According to DFT-PBE, TaW3N4 (space group Amm2) (+1% biaxial strain in the (001) plane) has a volume of 10.7 Å³ per atom.
At the GW (G₀W₀@PBEsol) level, BaFCl (space group F-43m) shows a calculated band gap of 8.54 eV.
According to PET-OMat-S (machine-learned potential), disilver selenide (Ag2Se) (space group No. 139) ((001) in-plane biaxial strain of -0.5%) (remark: without LO-TO splitting) has a highest zone-center phonon of 68 cm⁻¹.
According to DFT (LDA), AlGaO3 (space group No. 148) ((0001) in-plane biaxial strain of +3%) has an electron effective mass of 0.30 electron masses.
Experimentally, Se (P3221) has a band gap of 1.74 eV (hexagonal, 300 K, direct). At the DFT (LDA) level, trigonal elemental selenium (space group No. 154) shows a calculated band gap of 0.77 eV.
In the lab, GeSe (orthorhombic, Pnma) shows a band gap of 1.1 eV (indirect). According to GW (G₀W₀@PBE), rhombohedral GeSe (space group R3m) (remark: doubtful: the step to a band edge, which was taken from another method's bands, may not hold here) has a calculated band gap of 0.17 eV.
At the LDA (VWN) level, indium monobismuthide (InBi) (space group No. 59) (remark: doubtful: it includes the strain energy of another functional's geometry) shows an energy relative to the F-43m structure of -55.78 meV/atom.
At the DFT-PBE level, CuPt-type In0.5Al0.5P ((0001) in-plane biaxial strain of -3%) shows a lowest optical phonon at the zone centre (negative if imaginary) of 75.04 cm⁻¹.
According to DFT-PBE, LiMn4O8 (space group No. 166) (remark: doubtful) has a density of states within about 0.4 eV of the Fermi level of 0.289 states/eV per atom and a spin polarisation near the Fermi level of -98.69 %.
At the SevenNet-0 (machine-learned potential) level, HfZrTiN3 (space group P3m1) (remark: without LO-TO splitting) shows a highest zone-center phonon of 541 cm⁻¹.
At the DFT-PBEsol level, MgZn2O3 (space group No. 44) (ε_[001] = -1.2%, uniaxial) shows an energy relative to the unstrained cell of 0.293 meV/atom and a uniaxial stress, positive in tension of -0.612 GPa.
At the rVV10 level, a two-dimensional (2D) nanosheet of ReSeTe shows a density of states within about 0.2 eV of the Fermi level of 0.329 states/eV per atom.